DFT-PBE gives the orthorhombic Si2 Ta1 Ti1 (100) surface (space group #71) (film 5.4 angstroms in thickness) an average nearest-neighbor distance of 2.580 Å, a distance between the top and bottom atomic planes of the slab of 3.701 Å and a minimum nearest-neighbour distance of 2.547 Å.
DFT-PBEsol gives the tetragonal N2 Ti1 V1 (110) surface (space group #123) (film 8.3 angstroms in thickness) an average nearest-neighbor distance of 2.014 Å, a distance between the top and bottom atomic planes of the slab of 6.470 Å and a minimum nearest-neighbour distance of 1.939 Å.
DFT-PBEsol gives the B20 RuSi (001) surface (film 7.0 angstroms in thickness) an average nearest-neighbor distance of 2.413 Å, a distance between the top and bottom atomic planes of the slab of 5.423 Å and a minimum nearest-neighbour distance of 2.404 Å.
DFT-PBEsol predicts that the rock-salt CeS (110) surface (film 9.9 angstroms in thickness) has an average nearest-neighbor distance of 2.760 Å, a distance between the top and bottom atomic planes of the slab of 8.060 Å and a minimum nearest-neighbour distance of 2.699 Å.
DFT-PBEsol gives the tetragonal ZrAl₃ (100) surface (film 6.0 angstroms in thickness) an average nearest-neighbor distance of 2.818 Å, a distance between the top and bottom atomic planes of the slab of 4.172 Å and a minimum nearest-neighbour distance of 2.786 Å.
DFT-PBE gives the orthorhombic Ge1 Si3 W2 (010) surface (space group #38) (film 9.2 angstroms in thickness) an average nearest-neighbor distance of 2.541 Å, a distance between the top and bottom atomic planes of the slab of 7.519 Å and a minimum nearest-neighbour distance of 2.495 Å.
DFT-PBE gives the (110) surface plane of roquesite (CuInS₂) (film 3.9 angstroms in thickness) an average nearest-neighbor distance of 2.328 Å, a distance between the top and bottom atomic planes of the slab of 2.538 Å and a minimum nearest-neighbour distance of 2.230 Å.
DFT-PBEsol predicts that the (10-10) surface of PtAu (space group R-3m) (5.7 Å film) has an average nearest-neighbor distance of 2.712 Å, a distance between the top and bottom atomic planes of the slab of 4.622 Å and a minimum nearest-neighbour distance of 2.623 Å.
DFT-PBEsol gives the cubic C1 Ta1 (110) surface (space group #216) (film 5.1 angstroms in thickness) an average nearest-neighbor distance of 2.030 Å, a distance between the top and bottom atomic planes of the slab of 3.587 Å and a minimum nearest-neighbour distance of 2.011 Å.
DFT-PBE gives the (11-20) surface of CdZn3O4 (space group P3m1) (6.7 Å film) an average nearest-neighbor distance of 1.956 Å, a distance between the top and bottom atomic planes of the slab of 5.601 Å and a minimum nearest-neighbour distance of 1.880 Å.
r²SCAN+D3(BJ) gives a sheet of HfSnS4 (space group P2/m) (1 layer) an average nearest-neighbor distance of 2.543 Å, a thickness d from the bottommost to the topmost atom of 2.905 Å, a lattice constant a of 3.633 Å and a unit cell dimension b of 6.364 Å.
DFT-PBE predicts that a film, in (111) orientation, of Ni (ca. 10 Å thick, outermost nickel exchanged for gold) has an average nearest-neighbor distance of 2.475 Å and a thickness d from the bottommost to the topmost atom of 9.065 Å.
DFT-r2SCAN predicts that the trigonal As2 B3 Sb1 (112̄0) surface (space group #156) (film 5.2 angstroms in thickness) has an average nearest-neighbor distance of 2.076 Å, a distance between the top and bottom atomic planes of the slab of 4.254 Å and a minimum nearest-neighbour distance of 2.024 Å.
DFT-PBEsol gives a film, in (110) orientation, of Au2 Ca1 Cd1 (ca. 7 Å thick, outermost calcium exchanged for magnesium) an average nearest-neighbor distance of 2.850 Å, a thickness d from the bottommost to the topmost atom of 4.699 Å and a shortest interatomic distance between a substituted site and the remainder of the film of 2.801 Å.
DFT-PBEsol predicts that the (11-20) surface of Ga3AlP2As2 (space group R3m) (5.9 Å film) has an average nearest-neighbor distance of 2.378 Å, a distance between the top and bottom atomic planes of the slab of 4.523 Å and a minimum nearest-neighbour distance of 2.322 Å.
DFT-PBEsol predicts that the cubic Al2 Ti1 (111) surface (space group #225) (film 7.1 angstroms in thickness) (remark: doubtful: the cells may differ in a second way, such as a distortion that only some of them made, so their differences needn't come from the stated change) has an average nearest-neighbor distance of 2.631 Å, a distance between the top and bottom atomic planes of the slab of 4.438 Å and a minimum nearest-neighbour distance of 2.615 Å.